Computed values

Q: What does DFT-r2SCAN give for monoclinic Ag2TeO4 [C2/m, monoclinic]?
A: The formation energy is -0.64 eV per atom.

Q: What does r2SCAN+rVV10 give for triclinic C8H6ClF3N2O4 [P-1, triclinic]?
A: The electrons per atom (filled shells, N 2p) is 3.6, the band centre from the valence band top (filled shells, N 2p) is -6.76 eV, the electrons per atom (filled shells, Cl 3p) is 1.4, the band centre from the valence band top (filled shells, Cl 3p) is -8.08 eV, the electrons per atom (filled shells, F 2p) is 5.1 and the band centre from the valence band top (filled shells, F 2p) is -6.29 eV.

Task: estimate the DFT-r2SCAN result for Cr23C6 [Fm-3m].
Answer: permittivity at 633 nm (ε1) 8.9 and permittivity at 633 nm (ε2) 30

Task: estimate the DFT-r2SCAN result for hexagonal Ta3AlC2 [P63/mmc, hexagonal].
Answer: absorption of a small sphere in water (400 to 700 nm) 10 μm²/μm³ and absorption of a small sphere in water (700 to 1350 nm) 3.1 μm²/μm³

Task: estimate the DFT-r2SCAN result for MgRhGe [I4/mmm].
Answer: bulk modulus 104 GPa

Task: estimate the DFT-r2SCAN result for tetragonal Ca2LaSn [P4/mmm, tetragonal].
Answer: magnetic moment 0.00 μB per atom

Q: What does DFT-r2SCAN give for tetragonal Ba2In3Ga4Ge [P-4m2, tetragonal]?
A: The interband ε2 (3 eV) is 16 and the interband ε2 (5 eV) is 4.8.

Task: estimate the DFT-r2SCAN result for rhombohedral TaNbAuC [R3m, rhombohedral].
Answer: permittivity at 633 nm (ε1) 1.8 and permittivity at 633 nm (ε2) 19

Q: What does r2SCAN+U give for Fe7Si4O16 [P21/c]?
A: The electron density of states mass is 23 m_e, the effective density of conduction states at 300 K is 2.8e+21 per cm³, the distance to the next conduction band of its spin is 0.00 eV, the hole density of states mass is 17 m_e, the effective density of valence states at 300 K is 1.8e+21 per cm³ and the distance to the next valence band of its spin is 0.00 eV.

Q: What does DFT-r2SCAN give for tetragonal ScCo4Ge6 [I-42m, tetragonal]?
A: The plasma frequency is 2.78 eV, the rms Fermi velocity is 3.12 ×10⁵ m/s, the resistivity times mean free path is 21.5 ×10⁻¹⁶ Ω m², the lowest plasma frequency is 2.02 eV, the highest plasma frequency is 3.09 eV and the resistivity times mean free path along best axis is 17.8 ×10⁻¹⁶ Ω m².

Task: estimate the DFT-r2SCAN result for orthorhombic RbBa2SbO5 [Immm, orthorhombic].
Answer: volume 17.8 Å³ per atom

Q: What does r2SCAN+rVV10 give for monoclinic C11H11ClN2O [P21, monoclinic]?
A: The electrons per atom (filled shells, C 2p) is 2.7, the band centre from the valence band top (filled shells, C 2p) is -5.42 eV, the electrons per atom (filled shells, H 1s) is 0.7, the band centre from the valence band top (filled shells, H 1s) is -6.47 eV, the electrons per atom (filled shells, O 2p) is 4.7 and the band centre from the valence band top (filled shells, O 2p) is -3.09 eV.

Q: What does DFT-r2SCAN give for Fe3RhPt6 [P21/m]?
A: The nearest neighbours (Fe–Pt) is 2.67 Å, the nearest neighbours (Fe–Rh) is 2.69 Å and the nearest neighbours (Pt–Pt) is 2.71 Å.

Task: estimate the DFT-r2SCAN result for monoclinic Mg2Ag6Sn [C2/m, monoclinic].
Answer: field gradient Vzz (Mg) 0.21 ×10²¹ V/m², field gradient's asymmetry (Mg) 0.23, quadrupole coupling size (Mg) 0.995 MHz, highest NQR line (Mg) 0.295 MHz, field gradient Vzz (Sn) 6.86 ×10²¹ V/m² and field gradient's asymmetry (Sn) 0.44

Q: What does DFT-r2SCAN give for TaMnPt2 [P4/mmm]?
A: The site moments (Ta) is -0.72 μB and the site moments (Mn) is 3.11 μB.

Task: estimate the DFT-r2SCAN result for orthorhombic Ca3Cu9Ga2 [Immm, orthorhombic].
Answer: states at the Fermi level 0.41 per eV per atom

Q: What does DFT-r2SCAN give for tetragonal FePt2 [I4/mmm, tetragonal]?
A: The log moment slope with log volume is 0.36 and the hydrostatic bulk modulus is 233 GPa.

Task: estimate the r2SCAN+rVV10 result for monoclinic KInP [C2/m, monoclinic].
Answer: energy above hull 0.0 meV/atom, cohesive energy 2.89 eV/atom and density 3.58 g/cm³

Task: estimate the DFT-r2SCAN result for orthorhombic Ba2Sc2O5 [Ima2, orthorhombic].
Answer: electrons per atom (filled shells, Ba 5p) 5.9, band centre from the valence band top (filled shells, Ba 5p) -10.50 eV, electrons per atom (filled shells, Sc 3d) 1.3, band centre from the valence band top (filled shells, Sc 3d) -2.09 eV, electrons per atom (filled shells, O 2p) 5.2 and band centre from the valence band top (filled shells, O 2p) -1.60 eV

Task: estimate the r2SCAN+rVV10 shifted to the HSE06 gap result for MgIBr [P21/m].
Answer: refractive index at 589 nm (perpendicular to the bc plane) 1.98, refractive index at 589 nm (along c) 2.00 and refractive index at 589 nm (along b) 2.02

Q: What does DFT-r2SCAN give for Ti8AlSb2 [C2/m]?
A: The states at Fermi level with spin-orbit coupling is 0.53 per eV per atom.

Q: What does DFT-r2SCAN give for La2Pd5Ge2 [P4/mmm]?
A: The reflectance (450 nm) is 43 %, the reflectance (550 nm) is 54 %, the reflectance (633 nm) is 56 % and the reflectance (650 nm) is 57 %.

Q: What does r2SCAN+rVV10 give for CsCuMgS2 [Cmme]?
A: The formation energy is -1.22 eV per atom.

Q: What does DFT-r2SCAN give for cubic CrAsSe [P213, cubic]?
A: The electron effective mass is 1.20 electron masses.